First-principles data

Task: estimate the r2SCAN result for an O vacancy with added 2 F near the interface of monoclinic HfO2(001) on amorphous SiO2 (6.2 Å into the amorphous SiO2 from interface 1) (remark: one site in one model; not checked against measurements).
Answer: binding energy (positive if bound) relative to 2 separate atoms of interstitial F 4.7 Å into the amorphous SiO2 (Fermi level at mid-gap of monoclinic HfO2) 5.35 eV and binding energy (positive if bound) relative to 2 separate atoms of interstitial F 4.7 Å into the amorphous SiO2 (Fermi level at the CBM of monoclinic HfO2) 0.77 eV